When P migration by the interstitial mechanism in MoN (space group Pnma) (at rest P takes a site of N and pushes that atom out) is calculated with r2SCAN (remark: not checked against measurements; the small cell strains the interstitial, raising its energy; the small cell strains the saddle, raising its energy; a lower path may have been missed; reaching this path from the most stable site may cost more), the activation barrier for 3D migration neglecting zero-point vibrational energy is 3.85 eV and the ZPE-corrected migration barrier for 3D diffusion is 3.83 eV.